CdYCsTe2Se (space group Cmcm) by PET-OMat-S+D3(BJ) (machine-learned potential) -> polycrystalline transverse sound velocity 1.648 km/s, Debye temperature ΘD from the average sound velocity 167.8 K
Sn2SiGeO8 (space group Immm) by rigid-ion Morse (force field) -> polycrystalline transverse sound velocity 4.560 km/s, Debye temperature ΘD from the average sound velocity 694.0 K